First-principles data

## amorphous Ga-Zn oxide (Ga:Zn = 1:5), O atom (bonded to 2 Ga and 1 Zn; 3.28 Å from the defect) at an O vacancy holding one H (charge +1; as H on metal; the missing O was bonded to 1 Ga and 3 Zn; nearest metals Ga at 1.8 Å, Zn at 2.1 Å, Zn at 2.6 Å, Zn at 2.8 Å and Ga at 3.2 Å)
r2SCAN meta-GGA results
remark: such values missed their lab check; a learned potential made the glass; the sign means little, as η is near 1
oxygen-17 quadrupolar coupling C_Q: -4.86 MHz
asymmetry η_Q of the quadrupole coupling tensor: 0.95

## amorphous gallium-zinc oxide (2:1 Ga:Zn), O atom (bonded to 3 Ga; 2.89 Å from the defect) at an O vacancy (charge +2; the missing O was bonded to 2 Ga and 1 Zn; nearest metals Zn at 2.4 Å, Ga at 2.5 Å, Ga at 2.8 Å, Ga at 2.9 Å and Zn at 3.3 Å)
HSE06 on r2SCAN geometries results
remark: such values missed their lab check; a learned potential made the glass
oxygen-17 quadrupolar coupling C_Q: 4.95 MHz

## In-Ga-Zn oxide (amorphous, 1:3:6 metal atomic ratio), O atom (bonded to 1 In, 1 Ga and 2 Zn at 1.96 to 2.13 Å), defect-free, melt-quenched sample 5
r2SCAN with semicore states results
remark: such values missed their lab check; a learned potential made the glass
oxygen-17 quadrupolar coupling C_Q: 2.19 MHz

## In-Ga-Zn oxide (amorphous, 3:1:1 metal atomic ratio), O atom (bonded to 4 In at 2.13 to 2.59 Å), defect-free, melt-quenched sample 8
LAK on r2SCAN geometries results
remark: such values missed their lab check; a learned potential made the glass
oxygen-17 quadrupolar coupling C_Q: 3.98 MHz

## amorphous In-Ga-Zn oxide (In:Ga:Zn = 1:4:1), O atom (bonded to 3 Ga; 3.15 Å from the defect) at interstitial H (charge -1; as a hydroxyl; nearest metals Ga at 2.4 Å, Zn at 2.5 Å, Ga at 2.8 Å, In at 2.8 Å and Zn at 3.0 Å)
LAK on r2SCAN geometries results
remark: such values missed their lab check; a learned potential made the glass; metals trap two of the electrons, and in HSE06 such forms are almost never as stable as charge +1
oxygen-17 quadrupolar coupling C_Q: 4.72 MHz

## amorphous indium-zinc oxide (1:2 In:Zn), O atom (bonded to 3 In and 1 Zn at 2.05 to 2.18 Å), defect-free, melt-quenched sample 5
LAK on r2SCAN geometries results
remark: such values missed their lab check; a learned potential made the glass
oxygen-17 quadrupolar coupling C_Q: 2.53 MHz

## amorphous InGaZnO₄ with a low mass density of 5.53 g cm⁻³, O atom (bonded to 1 In, 1 Ga and 1 Zn; 2.80 Å from the defect) at an O vacancy holding one H (charge -1; as H on metal; the missing O was bonded to 1 Ga and 2 Zn; nearest metals Zn at 1.2 Å, Zn at 1.8 Å, Ga at 1.9 Å, Zn at 3.3 Å and Ga at 3.8 Å)
LAK on r2SCAN geometries results
remark: such values missed their lab check; a learned potential made the glass; it may ionize in a larger cell; metals trap two of the electrons, and in HSE06 such forms are almost never as stable as charge +1
oxygen-17 quadrupolar coupling C_Q: 4.94 MHz

## amorphous gallium-zinc oxide (5:1 Ga:Zn), O atom (bonded to 3 Ga; 2.58 Å from the defect) at an O vacancy (charge 0; the missing O was bonded to 3 Ga; nearest metals Ga at 1.5 Å, Ga at 1.6 Å, Ga at 2.8 Å, Ga at 3.1 Å and Ga at 3.7 Å)
LAK on r2SCAN geometries results
remark: such values missed their lab check; a learned potential made the glass
oxygen-17 quadrupolar coupling C_Q: 5.18 MHz

## amorphous In-Ga oxide (In:Ga = 2:1), O atom (bonded to 3 In; 3.39 Å from the defect) at an O vacancy holding one H (charge -1; as H on metal; the missing O was bonded to 1 In and 2 Ga; nearest metals In at 1.5 Å, Ga at 2.1 Å, Ga at 2.1 Å, In at 3.2 Å and Ga at 3.4 Å)
HSE06 on r2SCAN geometries results
remark: such values missed their lab check; a learned potential made the glass; the structure isn't a minimum in HSE06; it may ionize in a larger cell; metals trap two of the electrons, and in HSE06 such forms are almost never as stable as charge +1
oxygen-17 quadrupolar coupling C_Q: 5.65 MHz

## amorphous In-Zn oxide (In:Zn = 1:5), O atom (bonded to 2 In and 2 Zn; 3.99 Å from the defect) at interstitial H (charge -1; as H on metal; nearest metals In at 1.8 Å, Zn at 1.8 Å, Zn at 2.8 Å, Zn at 2.9 Å and Zn at 3.0 Å)
r2SCAN meta-GGA results
remark: such values missed their lab check; a learned potential made the glass; usually not the lowest form at this charge
oxygen-17 quadrupolar coupling C_Q: -2.28 MHz
asymmetry η_Q of the quadrupole coupling tensor: 0.33

## amorphous indium-gallium oxide (1:2 In:Ga), O atom (bonded to 4 In; 3.64 Å from the defect) at an O vacancy holding two H (charge 0; as two H on metals; the missing O was bonded to 2 Ga; nearest metals Ga at 1.7 Å, Ga at 1.9 Å, Ga at 2.6 Å, In at 3.4 Å and In at 3.5 Å)
r2SCAN meta-GGA results
remark: such values missed their lab check; a learned potential made the glass; includes a lasting rearrangement of the glass
oxygen-17 quadrupolar coupling C_Q: -2.90 MHz
asymmetry η_Q of the quadrupole coupling tensor: 0.68

## amorphous indium-gallium oxide (1:1 In:Ga), O atom (bonded to 3 In and 1 Ga; to 2 In and 1 Ga without the defect; 3.77 Å from the defect) at an O vacancy holding one H (charge +1; as H on metal; the missing O was bonded to 3 In and 1 Ga; nearest metals In at 2.0 Å, In at 2.1 Å, Ga at 2.4 Å, In at 2.6 Å and In at 3.8 Å)
r2SCAN meta-GGA results
remark: such values missed their lab check; a learned potential made the glass
oxygen-17 quadrupolar coupling C_Q: -2.98 MHz
asymmetry η_Q of the quadrupole coupling tensor: 0.49

## In-Ga-Zn oxide (amorphous, 5:1:6 metal atomic ratio), O atom (bonded to 1 In, 1 Ga and 1 Zn; 3.10 Å from the defect) at interstitial H (charge +1; as a hydroxyl; nearest metals Zn at 2.4 Å, Ga at 2.6 Å, Zn at 2.6 Å, Zn at 2.7 Å and In at 2.8 Å)
HSE06 on r2SCAN geometries results
remark: such values missed their lab check; a learned potential made the glass
oxygen-17 quadrupolar coupling C_Q: 4.84 MHz

## In-Ga-Zn oxide (amorphous, 3:2:1 metal atomic ratio), O atom (bonded to 2 In and 1 Ga; 3.59 Å from the defect) at an O vacancy holding one H (charge -1; as H on metal; the missing O was bonded to 2 In and 2 Ga; nearest metals Ga at 1.6 Å, In at 2.1 Å, Ga at 2.2 Å, In at 2.8 Å and Zn at 3.4 Å)
r2SCAN meta-GGA results
remark: such values missed their lab check; a learned potential made the glass; it may ionize in a larger cell; metals trap two of the electrons, and in HSE06 such forms are almost never as stable as charge +1
oxygen-17 quadrupolar coupling C_Q: 4.87 MHz
asymmetry η_Q of the quadrupole coupling tensor: 0.63

## amorphous indium-gallium oxide (1:5 In:Ga), O atom (bonded to 1 In and 2 Ga; 3.18 Å from the defect) at interstitial H (charge +1; as a hydroxyl; nearest metals Ga at 2.5 Å, Ga at 2.6 Å, In at 2.8 Å, Ga at 2.8 Å and Ga at 2.8 Å)
LAK on r2SCAN geometries results
remark: such values missed their lab check; a learned potential made the glass; includes a lasting rearrangement of the glass
oxygen-17 quadrupolar coupling C_Q: 5.01 MHz

## amorphous indium-zinc oxide (1:3 In:Zn), O atom (bonded to 2 In and 2 Zn at 2.02 to 2.41 Å), defect-free, melt-quenched sample 5
LAK on r2SCAN geometries results
remark: such values missed their lab check; a learned potential made the glass; the sign means little, as η is near 1
oxygen-17 quadrupolar coupling C_Q: 2.61 MHz